Computed values

Within HISS, a Ba-for-Sr substitution in As₂CuPdSr₂ [P-6m2, #187] (substituted fraction x = 1/8) (remark: doubtful) is found to have an electronic density of states near the Fermi level (within about 0.4 eV) of 0.193 states/eV per atom.
Ag₂HgSe₃SiTe [Cm, #8] was studied in PET-OMAD-S (machine-learned potential) (remark: without LO-TO splitting), where its ω_max(Γ) equals 390 cm^-1.